First-principles data

At the transition-state theory on optB88-vdW//r2SCAN+rVV10 level, tetrakis(dimethylamido)hafnium adsorbed on a full inhibitor layer of bis(dimethylamino)dimethylsilane (bound by SiMe2(NMe2)2 → SiC6H17N2* + ½ H2; 1.9 per nm²), less one molecule per cell, on clean Ru(0001) (1.57 nm² surface unit cell, gas-phase pressure of 10 Pa) (remark: not checked against measurements; with estimated vibrations) shows a log10(θ) at adsorption-desorption equilibrium for the intact molecule, 250 °C, reactions ignored of -3.1.
At the transition-state theory on rev-vdW-DF2//r2SCAN+rVV10 level, H2 adsorbed on a full inhibitor layer of (diethylamino)trimethylsilane (bound by SiMe3(NEt2) + H* → SiC3H9* + C4H11N; 2.8 per nm²) on a-SiO₂ (4.1 OH/nm²) (1.45 nm² surface unit cell, gas-phase pressure of 10 Pa) (remark: r2SCAN+rVV10 missed its lab check on layers' densities and losses; one patch of a glass that a learned potential made; the slab has a lower form) shows a log10(θ) at adsorption-desorption equilibrium for the intact molecule, 250 °C, reactions ignored of -6.4.
According to transition-state theory on r2SCAN+rVV10, bis(tert-butylimido)bis(dimethylamido)molybdenum adsorbed on a full inhibitor layer of butanethiol (bound by BuSH → C4H9S* + ½ H2; 5.6 per nm²), less one molecule per cell, on bare (100) face of TiN (1.78 nm² surface unit cell, gas-phase pressure of 10 Pa) (remark: not checked against measurements; its electronic state is in doubt; the reference layer relaxed to a lower form; with estimated vibrations) has a log10(θ) at adsorption-desorption equilibrium for the intact molecule, 250 °C, reactions ignored of -9.7.
According to transition-state theory on optB88-vdW//r2SCAN+rVV10, pyridine adsorbed on bare Cu(111) (0.88 nm² cell, gas at 10 Pa) (remark: not checked against measurements) has a log10(θ) at adsorption-desorption equilibrium for the intact molecule, 250 °C, reactions ignored of -5.0.
According to transition-state theory on optB88-vdW//r2SCAN+rVV10, (3-aminopropyl)triethoxysilane adsorbed on amorphous Si3N4 with 4.3 NH2 and 4.3 NH per nm² (1.16 nm² cell, gas at 10 Pa) (remark: not checked against measurements; crowded by its periodic images; one patch of a glass that a learned potential made; the slab has a lower form) has a log10(θ) at adsorption-desorption equilibrium for the intact molecule, 250 °C, reactions ignored of -2.7.
According to transition-state theory on r2SCAN+rVV10, H2 adsorbed on a full inhibitor layer of trimethoxy(propyl)silane (bound by Si(nPr)(OMe)3 → SiC5H13O2* + CH2O* + ½ H2; 2.0 per nm²) on clean W(110) (1.48 nm² surface unit cell, gas-phase pressure of 10 Pa) (remark: this method missed its lab check on layers' densities and losses; the reference surface relaxed to a lower form) has a log10(θ) at adsorption-desorption equilibrium for the intact molecule, 250 °C, reactions ignored of -6.8.
At the transition-state theory on HSE06-D3(BJ)//r2SCAN+rVV10 level, H2 adsorbed on a full inhibitor layer of pivalic acid (bound by tBuCOOH + OH* → C5H9O2* + H2O; 3.6 per nm²) on a-Al₂O₃ (7.2 OH/nm²) (1.11 nm² surface unit cell, gas-phase pressure of 10 Pa) (remark: r2SCAN+rVV10 missed its lab check on layers' densities and losses; one patch of a glass that a learned potential made; the slab has a lower form) shows a log10(θ) at adsorption-desorption equilibrium for the intact molecule, 250 °C, reactions ignored of -7.0.
According to transition-state theory on rev-vdW-DF2//r2SCAN+rVV10, tetrakis(ethylmethylamido)hafnium adsorbed on a full inhibitor layer of bis(dimethylamino)dimethylsilane (bound by SiMe2(NMe2)2 + H* → SiC4H12N* + C2H7N; 1.7 per nm²), less one molecule per cell, on a-HfO₂ (6.7 OH/nm²) (1.19 nm² surface unit cell, gas-phase pressure of 10 Pa) (remark: not checked against measurements; crowded by its periodic images; one patch of a glass that a learned potential made; with estimated vibrations) has a log10(θ) at adsorption-desorption equilibrium for the intact molecule, 250 °C, reactions ignored of -5.3.
At the transition-state theory on rev-vdW-DF2//r2SCAN+rVV10 level, tetrakis(dimethylamido)hafnium adsorbed on a full inhibitor layer of pyridine (bound by pyridine → C5H4N* + ½ H2; 4.6 per nm²), less one molecule per cell, on clean Mo(110) (1.54 nm² surface unit cell, gas-phase pressure of 10 Pa) (remark: not checked against measurements; with estimated vibrations) shows a log10(θ) at adsorption-desorption equilibrium for the intact molecule, 250 °C, reactions ignored of -10.9.
At the transition-state theory on rev-vdW-DF2//r2SCAN+rVV10 level, B2H6 adsorbed on clean (100) surface of Si₀.₅Ge₀.₅ with p(2×2) ordering of buckled dimers (1.22 nm² surface unit cell, gas-phase pressure of 10 Pa) (remark: not checked against measurements; one random arrangement of the alloy) shows a log10(θ) at adsorption-desorption equilibrium for the intact molecule, 250 °C, reactions ignored of -8.1.